Simulation summary

Task: estimate the DFT-r2SCAN result for K2AgPtO4 (space group Cmmm).
Answer: volume 14.6 Å³/atom

Q: What does DFT-PBEsol give for ZnTh2TiP2N8 (space group C2)?
A: The volume is 12.0 Å³/atom.